Simulation summary

[r2SCAN meta-GGA] La2Pd3Au4 [#69], -1% (100) biaxial strain: maximum distance from La to its first-shell neighbors = 3.617 angstrom, out-of-plane strain ε_⊥ for the (100) orientation = 0.865 %